Computed values

formula	case	theory	remark	Hf-177 isotropic HFCC [MHz]	¹⁷⁷Hf dipolar HFC A_dip (A∥ = A_iso + 2A_dip) [MHz]
monoclinic HfO2	Ta_i center, charge -2, spin 1/2, about C1 symmetry, nucleus: Hf with 7 O at 2.09 to 2.26 Å, 2.86 Å from the atom with the most spin	r²SCAN on HSE06 geometries	hardly checked against measurements for such a metal; this charge is never the stable one; the orbital term is left out, and may be large; the isotropic part lacks core polarization	-16.7	-1.62